We ran AMSET without the carriers' screening of phonons (r2SCAN's bands fitted to HSE06's, with spin-orbit coupling) on Ca2W3O8 in Cm and found that its mobility of electrons at 900 K by AMSET is 1 cm²/(V s), its peak power factor with electrons at 900 K by AMSET is 2.3 μW/(cm K²), its Seebeck coefficient with 10¹⁹ electrons per cm³ at 900 K by AMSET is -590 μV/K, its peak figure of merit with electrons at 900 K for an assumed lattice is 0.20, its mobility of electrons at 900 K by AMSET along the second-best axis is 0.0 cm²/(V s) and its rate at which polar phonons scatter electrons in the pure crystal at 900 K is 684.1 per ps.

When Ba2CdAsP in Cmc21 is calculated with AMSET without the carriers' screening of phonons (r2SCAN's bands fitted to HSE06's, with spin-orbit coupling), the mobility of electrons at 900 K by AMSET is 28 cm²/(V s), the peak power factor with electrons at 900 K by AMSET is 5.2 μW/(cm K²), the Seebeck coefficient with 10¹⁹ electrons per cm³ at 900 K by AMSET is -275 μV/K, the peak figure of merit with electrons at 900 K for an assumed lattice is 0.31, the mobility of electrons at 900 K by AMSET along the second-best axis is 28 cm²/(V s) and the rate at which polar phonons scatter electrons in the pure crystal at 900 K is 182.5 per ps.

We ran AMSET without the carriers' screening of phonons (r2SCAN's bands fitted to HSE06's, with spin-orbit coupling) on W5MoTe12 in P-62m (temperature: 900, bands: hse06, carriers: electrons, doping: 19) and found that its mobility of electrons at 900 K by AMSET is 83 cm²/(V s), its mobility of electrons at 900 K by AMSET along the second-best axis is 100 cm²/(V s), its share of polar phonons in the pure crystal's scattering of electrons at 900 K is 69 %, its rate at which polar phonons scatter electrons in the pure crystal at 900 K is 19.5 per ps, its mobility with 10¹⁹ electrons per cm³ at 900 K by AMSET is 48 cm²/(V s) and its conductivity with 10¹⁹ electrons per cm³ at 900 K by AMSET is 77 S/cm.

When Ag2MgGeTe4 in Pc is calculated with AMSET without the carriers' screening of phonons (r2SCAN's bands fitted to HSE06's, with spin-orbit coupling), the mobility of electrons at 900 K by AMSET is 19 cm²/(V s), the Seebeck coefficient with 10¹⁹ electrons per cm³ at 900 K by AMSET is -420 μV/K, the mobility of electrons at 900 K by AMSET along the second-best axis is 20 cm²/(V s), the rate at which polar phonons scatter electrons in the pure crystal at 900 K is 102.7 per ps, the share of polar phonons in the pure crystal's scattering of electrons at 900 K is 80 % and the conductivity with 10¹⁹ electrons per cm³ at 900 K by AMSET is 24 S/cm.

We ran AMSET without the carriers' screening of phonons (r2SCAN's bands fitted to HSE06's, with spin-orbit coupling) on La6MoO12 in R-3 and found that its mobility of electrons at 900 K by AMSET is 0.0 cm²/(V s), its peak power factor with electrons at 900 K by AMSET is 0.3 μW/(cm K²), its Seebeck coefficient with 10¹⁹ electrons per cm³ at 900 K by AMSET is -606 μV/K, its peak figure of merit with electrons at 900 K for an assumed lattice is 0.03, its mobility of electrons at 900 K by AMSET along the second-best axis is 0.0 cm²/(V s) and its rate at which polar phonons scatter electrons in the pure crystal at 900 K is 276.1 per ps.

We ran AMSET without the carriers' screening of phonons (r2SCAN's bands fitted to HSE06's, with spin-orbit coupling) on K2PbUO6 in Fm-3m (temperature: 900, bands: hse06, carriers: electrons, doping: 19) and found that its mobility of electrons at 900 K by AMSET is 0.0 cm²/(V s), its mobility of electrons at 900 K by AMSET along the second-best axis is 0.0 cm²/(V s), its share of polar phonons in the pure crystal's scattering of electrons at 900 K is 97 %, its rate at which polar phonons scatter electrons in the pure crystal at 900 K is 1445.3 per ps, its mobility with 10¹⁹ electrons per cm³ at 900 K by AMSET is 0.0 cm²/(V s) and its conductivity with 10¹⁹ electrons per cm³ at 900 K by AMSET is 1 S/cm.

We ran AMSET without the carriers' screening of phonons (r2SCAN's bands fitted to HSE06's, with spin-orbit coupling) on Se2S in C2 and found that its mobility of electrons at 900 K by AMSET is 4 cm²/(V s), its peak power factor with electrons at 900 K by AMSET is 5.8 μW/(cm K²), its Seebeck coefficient with 10¹⁹ electrons per cm³ at 900 K by AMSET is -496 μV/K, its peak figure of merit with electrons at 900 K for an assumed lattice is 0.42, its mobility of electrons at 900 K by AMSET along the second-best axis is 3 cm²/(V s) and its rate at which polar phonons scatter electrons in the pure crystal at 900 K is 75.2 per ps.

When α-ZrNI (temperature: 900, bands: hse06, carriers: electrons, doping: 18) is calculated with AMSET without the carriers' screening of phonons (r2SCAN's bands fitted to HSE06's, without spin-orbit coupling), the mobility of electrons at 900 K by AMSET is 11 cm²/(V s), the mobility of electrons at 900 K by AMSET along the second-best axis is 15 cm²/(V s), the share of polar phonons in the pure crystal's scattering of electrons at 900 K is 94 %, the rate at which polar phonons scatter electrons in the pure crystal at 900 K is 316.9 per ps, the mobility with 10¹⁸ electrons per cm³ at 900 K by AMSET is 10 cm²/(V s) and the conductivity with 10¹⁸ electrons per cm³ at 900 K by AMSET is 2 S/cm.

We ran AMSET without the carriers' screening of phonons (r2SCAN's bands fitted to HSE06's, with spin-orbit coupling) on WO3 in P21/c (temperature: 900, bands: hse06, carriers: electrons, doping: 19) and found that its mobility of electrons at 900 K by AMSET is 5 cm²/(V s), its mobility of electrons at 900 K by AMSET along the second-best axis is 6 cm²/(V s), its share of polar phonons in the pure crystal's scattering of electrons at 900 K is 83 %, its rate at which polar phonons scatter electrons in the pure crystal at 900 K is 403.3 per ps, its mobility with 10¹⁹ electrons per cm³ at 900 K by AMSET is 5 cm²/(V s) and its conductivity with 10¹⁹ electrons per cm³ at 900 K by AMSET is 8 S/cm.